First-principles data

compound  space group  system  functional  remark  result  measured
AsSe  P2_1/c  -  LDA  -  computed energy gap 1.0 eV  AsSe (amorphous): optical gap = 1.55 eV (298 K, glass; edge at 15% transmission, 0.178 cm thick (absorption about 8 cm-1), optical transmission)
Cs2PbF2Cl4  I4/mmm  -  PET-MAD-S 1.6 (machine-learned potential)  -  ΔEf -1.9 eV/atom  -
Te3As4  R-3m  -1.2% biaxial strain parallel to (0001)  r²SCAN+D3(BJ)  doubtful: the average over energy may be far from the value at the Fermi level itself, and can even change the other way  density of electronic states g(E) within roughly 0.2 eV on either side of the Fermi level 0.135 states/eV per atom  -
Pt2NiPdS8  P-1  -  rVV10  -  density of electronic states g(E) within roughly 0.4 eV on either side of the Fermi level 0.322 states/eV per atom  -
CuCo2Al3  I4/mmm  sheared by +4.5% between the [100] and [001] axes  r2SCAN  -  mean nearest-neighbour distance 2.414 Å; shortest Al–neighbor distance in the first coordination shell 2.388 Å; longest Al bond length in the first coordination shell 2.972 Å  -
FeCoPdNi  P2/m  -  PBEsol  -  lattice parameter a 4.346 Å; cell parameter along the b axis 2.611 Å; length of lattice vector c 4.406 Å; mass density 9.767 g/cm³; mean nearest-neighbour distance 2.535 Å; angle β between the conventional lattice vectors a and c 107.8 degrees  -
Pt4CuAl3  Pmmm  at 1.5 GPa  r2SCAN  -  density of electronic states g(E) within roughly 0.2 eV on either side of the Fermi level 0.245 states/eV per atom  -
Ba2Nb3O8  C2/m  -  r2SCAN  -  computed energy gap 0.0 eV  -